## rhenium-doped 2H-WSe₂ (P63/mmc) at a doping level of 6.7×10²⁰ atoms/cm³ (4.17% W-site substitution), bulk layered crystal, periodic array of neutral dopants, at the undoped r2SCAN+rVV10 lattice, site symmetry mm2, no spin-orbit coupling
TASK on r2SCAN+rVV10 geometries results
remark: not checked against measurements; another form is close in energy, and other methods may prefer it; one dopant per cell can't show mixed charge states
free carriers per dopant in the host bands: 0.00

## Sn-substituted Si₃Ge (P-4m2, 1.56% of Ge atoms replaced, dopant density 1.9×10²⁰ cm⁻³), ordered alloy phase, periodic dopants in the neutral charge state, undoped r2SCAN lattice vectors, spin-orbit effects omitted
LAK on r2SCAN geometries results
remark: not checked against measurements
free carriers per dopant in the host bands: 0.00

## InGaZnO₄ (R3m) containing 1.4×10²¹ cm⁻³ of Ce_Ga defects (11.1% of Ga sites), layered Ga/Zn ordering, periodically repeated neutral impurities, r2SCAN lattice of the pure host crystal, spin-orbit coupling not included
HSE06 on r2SCAN geometries results
remark: not checked against measurements; one dopant per cell can't show mixed charge states
free carriers per dopant in the host bands: 0.00

## Pb-substituted SiGe (F-43m, Si-site dopant fraction 6.25%, dopant concentration 1.5×10²¹ cm⁻³), ordered alloy phase, periodic dopants in the neutral charge state, undoped r2SCAN lattice vectors, spin-orbit effects omitted
LAK on r2SCAN geometries results
remark: not checked against measurements
free carriers per dopant in the host bands: 0.00

## GaAs (F-43m) with B on 6.25% of the Ga sites (1.4×10²¹ cm⁻³), periodic array of neutral dopants, at the undoped r2SCAN lattice, no spin-orbit coupling
HSE06 on r2SCAN geometries results
remark: not checked against measurements
free carriers per dopant in the host bands: 0.00
theoretical Eg (undoped host): 1.300 eV
theoretical gap between occupied and unoccupied bands of the doped supercell at the sampled k-points: 1.147 eV

## SiGe (space group F-43m) doped with 7.3×10²⁰ cm⁻³ Sn occupying 3.12% of the Ge sublattice, ordered alloy phase, periodic dopants in the neutral charge state, undoped r2SCAN lattice vectors, spin-orbit effects omitted
TASK on r2SCAN geometries results
remark: not checked against measurements
free carriers per dopant in the host bands: 0.00

## 3C-SiC (F-43m) with Ga on 1.56% of the C sites (7.6×10²⁰ cm⁻³), periodic array of neutral dopants, at the undoped r2SCAN lattice, no spin-orbit coupling
TASK on r2SCAN geometries results
remark: not checked against measurements; one dopant per cell can't show mixed charge states
free carriers per dopant in the host bands: 0.00

## heavily germanium-doped SnO₂ (P42/mnm) with 3.12% tin-site substitution (8.6×10²⁰ cm⁻³), regularly spaced neutral dopants, constrained to the pristine r2SCAN cell, no SO coupling
r2SCAN results
remark: not checked against measurements
free carriers per dopant in the host bands: 0.00

## Se-doped SnO₂ (P42/mnm, 2.08% of O sites substituted, 1.1×10²¹ cm⁻³), periodic array of neutral dopants, at the undoped r2SCAN lattice, site symmetry m, no spin-orbit coupling
HSE06 on r2SCAN geometries results
remark: not checked against measurements; another form is close in energy, and other methods may prefer it
free carriers per dopant in the host bands: 0.00

## Si-doped GaN (P63mc, 6.25% of N sites substituted, 2.7×10²¹ cm⁻³), regularly spaced neutral dopants, constrained to the pristine r2SCAN cell, no SO coupling
HSE06 on r2SCAN geometries results
remark: not checked against measurements; one dopant per cell can't show mixed charge states
free carriers per dopant in the host bands: 0.00

## ZnO (P63mc) with Se on 2.78% of the O sites (1.2×10²¹ cm⁻³), periodic array of neutral dopants, at the undoped r2SCAN lattice, no spin-orbit coupling
HSE06 on r2SCAN geometries results
remark: not checked against measurements
free carriers per dopant in the host bands: 0.00
theoretical Eg (undoped host): 2.514 eV
theoretical gap between occupied and unoccupied bands of the doped supercell at the sampled k-points: 2.143 eV

## Bi-doped SnO₂ (P42/mnm, 6.25% of Sn sites substituted, 1.7×10²¹ cm⁻³), regularly spaced neutral dopants, constrained to the pristine r2SCAN cell, no SO coupling
HSE06 on r2SCAN geometries results
remark: not checked against measurements; one dopant per cell can't show mixed charge states
free carriers per dopant in the host bands: 0.00

## Mo-substituted β-Ga₂O₃ (C2/m, Mo on Ga sites, Mo/(Mo+Ga) = 8.33 at.%, 3.2×10²¹ cm⁻³), neutral impurity under periodic boundary conditions, site surrounded by 6 O, cell held at the undoped r2SCAN lattice, without spin-orbit coupling
HSE06 on r2SCAN geometries results
remark: not checked against measurements; one dopant per cell can't show mixed charge states
free carriers per dopant in the host bands: 0.00

## InP (space group F-43m) doped with 3.1×10²⁰ cm⁻³ O occupying 1.56% of the P sublattice, ordered neutral dopants, r2SCAN+rVV10 lattice parameters of the pristine host, spin-orbit coupling neglected
LAK on r2SCAN geometries results
remark: not checked against measurements; one dopant per cell can't show mixed charge states
free carriers per dopant in the host bands: 0.00

## InGaZnO4 (R3m) with Ca on 25% of the Zn sites (3.1×10²¹ cm⁻³), crystal with Ga and Zn in separate layers, periodic array of neutral dopants, at the undoped r2SCAN lattice, no spin-orbit coupling
TASK on r2SCAN geometries results
remark: not checked against measurements
free carriers per dopant in the host bands: 0.00

## SiGe (space group F-43m) doped with 7.3×10²⁰ cm⁻³ N occupying 3.12% of the Ge sublattice, non-SOC calculation, atomically ordered alloy, regular array of charge-neutral dopants, local symmetry 3m, undoped lattice constants from r2SCAN
LAK on r2SCAN geometries results
remark: not checked against measurements; one dopant per cell can't show mixed charge states
free carriers per dopant in the host bands: 0.00